DFT results

Within r2SCAN+U, Nb1 O5 W1 [C2/m] is found to have an E$_{f}$ of -2.54 eV atom⁻¹.
Within PBEsol, He in an interstitial position in C1 Pd1 Zr2 [Cmcm] is found to have an E$_{b}$ of one added He atom of -1.67 eV, a partial atomic volume of a single added He atom of 5.8 Å^3 and a change in total cell magnetisation on addition of one helium atom of 0.00 Bohr magnetons.
Within HSE06, NiAs-type magnesium selenide [P6$_{3}$/mmc] is found to have a calculated VBM–CBM gap of 3.36 eV. Experiment gives MgSe (zinc blende, F-43m) a band gap of 4.05 eV (300 K).
Within r2SCAN, the (107) surface of Tb3Ni4P4 [Immm] (no spin) is found to have a vacuum work function of 3.94 eV.
Within r2SCAN, As2 Be1 Si3 [P$\bar{4}$m2] is found to have an atomic volume of 19.4 Å³ per atom.
Ba2 H3 Lu1 Mg1 O3 [R3m] was studied in HSEsol, where its atomic volume equals 14.6 Å³ per atom.
Ba2WO5 [Pnma] was studied in derived from the study of a defect (r2SCAN, against HSE06's band edges), and from the study of self-trapping (r2SCAN, with the carrier's self-interaction removed), where its ΔE for replacing h⁺ with H⁺ equals -1.19 eV.
Bi5 La1 S4 Se4 [R$\bar{3}$m] was studied in r2SCAN+rVV10, where its ρ$_{calc}$ equals 6.81 g/cm^3, its signed distance to the hull of all other phases (positive above) equals 174 meV atom⁻¹, its E$_{coh}$ equals 3.49 eV atom⁻¹ and its density of states at the Fermi level equals 0.39 per eV per atom.
Within r2SCAN, H6 La2 Re1 [Fm$\bar{3}$m] is found to have an E$_{f}$ of -0.56 eV atom⁻¹.
Ac2CoO4 [I4/mmm] was studied in r2SCAN, where its ρ$_{calc}$ equals 8.61 g/cm^3, its signed distance to the hull of all other phases (positive above) equals 55 meV atom⁻¹ and its E$_{coh}$ equals 6.17 eV atom⁻¹.
Within r2SCAN+rVV10, K2YBiTe4 [P2/m] is found to have a bulk modulus B$_{0}$ of 31 GPa.
A neutral O vacancy in MgInBO4 [Pnma] (O-rich) was studied in r2SCAN, where its E$_{form}$ equals 4.90 eV.
Ag1 O3 Te1 [R$\bar{3}$] was studied in a fit to the RPA's screening (on r2SCAN's bands), where its screening wavenumber equals 1.40 Å⁻¹.
Ru2 V1 Y1 [P4/mmm] was studied in r2SCAN (remark: the magnetic order is undecided), where its largest site-resolved magnetic moment equals 0.20 Bohr magnetons, its volume magnetization μ$_{0M}$ equals 0.04 T, its magnitude of the spin polarisation P at the Fermi energy equals 48 % and its ferromagnetic stabilization energy relative to the lowest competing magnetic order equals 3 meV per magnetic atom.
Within r2SCAN+rVV10, In4 K1 Li3 Te8 [P$\bar{4}$] is found to have a ρ$_{calc}$ of 4.48 g/cm^3, a signed distance to the hull of all other phases (positive above) of 74 meV atom⁻¹ and an E$_{coh}$ of 2.97 eV atom⁻¹.
Within r2SCAN, double perovskite Sr$_{2}$InTaO$_{6}$ is found to have a bulk modulus B$_{0}$ of 161 GPa.
The (011) surface of ZnAl2As2Te [C2221] was studied in r2SCAN, where its surface energy equals 0.65 J/m².
Within r2SCAN, the (100) surface plane of Nb2 O6 Ta1 [P2$_{1}$/c] is found to have a surface energy of 1.43 J/m².
Ir3 O14 Ta1 Y4 [R$\bar{3}$m] was studied in r2SCAN, where its G equals 101 GPa and its Young's modulus equals 261 GPa.
Within HSE06, Al1 Ba2 La1 O5 [I4/mcm] is found to have an atomic volume of 15.5 Å³ per atom.
C18 Cu1 K4 N18 O18 Rb13 [C2] was studied in HSE06, where its calculated VBM–CBM gap equals 4.88 eV.
Within r2SCAN+rVV10, TlO(OH) [P21/c] is found to have a G of 36 GPa and a Young's modulus of 98 GPa.
Within r2SCAN+rVV10, the (100) surface plane of Mn1 Se16 Ta1 W6 [Amm2] is found to have a surface energy of 0.19 J/m².
Bi1 Eu1 O6 Sr2 [P2$_{1}$/c] was studied in r2SCAN, where its ρ$_{calc}$ equals 6.89 g/cm^3, its signed distance to the hull of all other phases (positive above) equals -35 meV atom⁻¹ and its E$_{coh}$ equals 4.97 eV atom⁻¹.